electron-impact cracking of GaF2Br gas to GaF2⁺ + Br + 2e⁻ / B2GP-PLYP-D3(BJ)//ωB97X-D3(BJ) (remark: not checked against measurements) / thermochemical threshold energy at 0 K 12.79 eV